First-principles data

With DFT-LDA, we obtain for Tl2SeBr6 (I4/m) a calculated widest band gap in the vicinity of the Fermi level of 1.601 eV and a calculated highest occupied to lowest unoccupied eigenvalue gap of 1.601 eV.